Simulation summary

formula & system & functional & remark & Fermi level above the monoclinic HfO₂ VBM at which charge states +2 and +1 have equal formation energy [eV] \\
\hline
C on Hf's site near the interface of monoclinic HfO2(001) on amorphous SiO2 & d = 0.4 Å from interface 2 into the monoclinic HfO₂ layer, site with 7 O nearest neighbours & HISS & one site in one model; a metastable level in HSE06; includes a wider rearrangement of the stack; involves a charge at which the stack's own anions bond to each other; the same calculation in HSE06 missed its lab check & 1.59 \\